According to r2SCAN, the (101) surface plane of UTi₃Tc₄ (Pmmm, #47) has a surface energy γ of 2.42 J/m^2. According to r2SCAN, Fe3Pt4 (I4/mmm) has a mean formation energy of a set of vacancies of 1.39 eV.